First-principles data

Compound & Space group & Case & Theory & Theoretical bandgap [eV] \\
\hline
manganese cobalt nickel silicide Mn₂CoNiSi₂ & Pmc2₁ & 1 + 1 superlattice & HSE06 & 0.00 \\
intermetallic CoIrAl₂ & P4/mmm & 4 + 4 superlattice & r2SCAN & 0.00 \\
intermetallic PdAu₄ & Immm & - & r2SCAN & 0.00 \\
intermetallic Fe₆RuIr & P3̄m1 & 2 + 2 superlattice & PBEsol & 0.00 \\